Simulation summary

At the r2SCAN+rVV10 level, cleavage fracture on (001) planes in orthorhombic phosphorus in No. 64 (black phosphorus structure type, a < c < b, d = 0.76 Å between the atomic planes at the cleavage) shows a largest atomic magnetic moment (at a rigid opening of 1.9 Å) of 0.10 μB, a largest atomic magnetic moment (at a rigid opening of 2.6 Å) of 0.16 μB, a largest atomic magnetic moment (at a rigid opening of 3.6 Å) of 0.17 μB and a largest atomic magnetic moment (rigidly separated, far apart) of 0.18 μB.

According to PBEsol on rescaled r2SCAN geometries, an unsupported Ø 0.64 nm nanowire with [001] axial orientation, made of orthorhombic dinickel silicide in No. 62 (21 atoms per unit cell, composition Ni14Si7) (remark: functionals differ widely on its moments) has a largest atomic magnetic moment of 0.00 μB.

According to r2SCAN, an unsupported Ø 0.43 nm nanowire with [110] axial orientation, made of cubic trimolybdenum silicide in No. 223 (7 atoms per unit cell, composition Mo5Si2) (remark: magnetic here, unlike the bulk, perhaps spuriously; functionals differ widely on its moments; a lower magnetic state may have been missed) has a largest atomic magnetic moment of 0.79 μB, a lowest atomic magnetic moment (negative if opposed to the largest) of -0.74 μB and a net sum of the atomic magnetic moments (per 7-atom cell) of 0.01 μB.